Within N12-SX, a sheet of Mo2S3Te (space group P2/m) (3 layers) (remark: doubtful) is found to have an electron affinity (EA) of 4.49 eV.